formula  symmetry  case  method  remark  net spin moment [μ_B/atom]
Fe2ScV  No. 123  (110) face, 6.2 Å film  r2SCAN  doubtful  0.43
TaCo3  I4/mmm  (100) surface, 5.4 Å film  PBEsol  -  0.59
MnAl  I41/amd  -  AM05  -  1.30
La2Fe2O3S2  I4/mmm  (100) surface, 3.9 Å film  HSE06  -  0.89
BaF8Mo2  No. 71  -  r²SCAN+D3(BJ)  not the ground state  0.55
Fe4Hf5Mn  No. 123  (110) face, 6.6 Å film  HSE06  -  0.74
Mn4Nb5Ru  No. 123  (110) face, 6.5 Å film  HSE06  -  0.64
Co2Ni8Pt  No. 12  -  HSE06  doubtful: the cells may be in different spin or electronic states, so their differences needn't come from the stated change  0.96
FeCu8  I4/mmm  (100) surface, 7.6 Å film  optB88-vdW  not the ground state  0.31
CoIr2Ru3  No. 164  -  r²SCAN+rVV10  -  0.40
Br6CrCs2Li  No. 164  (10-10) face, 19.3 Å film  HSE06  -  0.30
NbFeIrAl  F-43m  (110) surface, 8.6 Å film  PBEsol  doubtful  0.04